According to LAK on r2SCAN geometries, an O atom (bonded to 2 In and 2 Ga; 2.74 Å from the defect) at an O vacancy holding one H (charge -1; as H on metal; the missing O was bonded to 3 In and 1 Ga; nearest metals Zn at 1.4 Å, In at 1.8 Å, In at 2.3 Å, Ga at 3.0 Å and Ga at 3.5 Å) in low-density a-InGaZnO$_{4}$ (ρ = 5.53 g/cm³) (remark: such values missed their lab check; a learned potential made the glass; metals trap two of the electrons, and in HSE06 such forms are almost never as stable as charge +1; includes a lasting rearrangement of the glass; the sign means little, as η is near 1) has a ¹⁷O quadrupole coupling constant (C_Q) of -3.08 MHz.